Computed values

intermetallic CoPtNi [P4/nmm], (1 0 0) slab, 3.9 Å film by DFT (PBEsol) => mean distance to the nearest neighbour 2.385 Å, distance between the film's outermost nuclei 2.862 Å, shortest distance between two atoms 2.239 Å